Simulation summary

crystal; space group; functional; result
triclinic CrAsS3; P-1, no. 2; Boltzmann equation in r2SCAN+rVV10; "fractional contribution of intermode tunnelling to κph at T = 300 K from the phonon Boltzmann equation in r2SCAN 4.06 %; mean fractional phonon linewidth ⟨Γ/ω⟩ at T = 300 K from vdW-corrected r²SCAN 1.0 %"
monoclinic SiP2O7; -; r2SCAN+rVV10; magnetic moment 0.00 μ_B/atom